Computed values

In-Ga-Zn oxide (amorphous, 4:2:3 metal atomic ratio), In atom (bonded to 5 O; to 6 O without the defect; 2.49 Å from the defect) at an O vacancy holding two H (charge 0; as two H on metals; the missing O was bonded to 3 In and 1 Zn; nearest metals Zn at 2.1 Å, In at 2.2 Å, In at 2.3 Å, In at 2.5 Å and Zn at 3.1 Å) by r²SCAN (remark: not checked against measurements; a learned potential made the glass; with the core hole its sign may differ) → In 1s binding energy shift in the initial-state approximation, relative to the In mean in the pristine film 0.28 eV, In 1s binding energy shift in the initial-state approximation, relative to the same atom without the defect 0.60 eV
amorphous InGaZnO4 of low density (4.75 g/cm³), In atom (bonded to 5 O; to 6 O without the defect; 2.68 Å from the defect) at an O vacancy (charge +2; the missing O was bonded to 2 In, 1 Ga and 1 Zn; nearest metals Ga at 2.1 Å, In at 2.2 Å, In at 2.7 Å, Zn at 2.9 Å and Ga at 3.1 Å) by r²SCAN (remark: not checked against measurements; a learned potential made the glass; includes a lasting rearrangement of the glass; without the cell's charged background, about 0.2 eV higher per unit of positive charge; with the core hole its sign may differ) → In 1s binding energy shift in the initial-state approximation, relative to the In mean in the pristine film 0.57 eV, In 1s binding energy shift in the initial-state approximation, relative to the same atom without the defect 0.74 eV